With a mean-field microkinetic model on r2SCAN+rVV10//rev-vdW-DF2 (worse than guessing on published processes), we obtain for thermal ALD of TiSi2 on Si-terminated C54-TiSi2(111) from Ti(N(CH3)2)4, then SiH4 (doses: 10 Pa for 2 s then 100 Pa for 10 s, with 5 s purges) (remark: this model missed its lab check; growth from the precursor alone may be false; the model has no sink for the precursor's carbon, so any that stays limits growth; saturation is unsure, as dense layers rebuild the surface; no growth of TiSi2, with solid SiC favoured; that may be false, as this functional puts deposition too far uphill; the precursor alone deposits more if its residues can form a compound) a net growth per cycle (GPC) of Si at 300 °C of 0.00 atoms/nm², a net growth per cycle (GPC) of Ti at 300 °C of 0.00 atoms/nm², a net growth per cycle (GPC) of Si at 400 °C of 0.011 atoms/nm² and a net growth per cycle (GPC) of Ti at 400 °C of 0.0055 atoms/nm². Calculations on thermal ALD of WSi2 on Si-terminated tetragonal WSi2(112) from W(CO)6, then SiHCl3, then H2 (doses: 10 Pa for 2 s then 100 Pa for 10 s then 100 Pa for 10 s, with 5 s purges) with a mean-field microkinetic model on RPBE//rev-vdW-DF2 (worse than guessing on published processes) (remark: this model missed its lab check; growth from the precursor alone may be false; the model has no sink for the precursor's carbon, so any that stays limits growth; no growth of WSi2; that may be false, as this functional puts deposition too far uphill) yield a net growth per cycle (GPC) of Si at 400 °C of 0.00 atoms/nm² and a net growth per cycle (GPC) of W at 400 °C of 0.00 atoms/nm².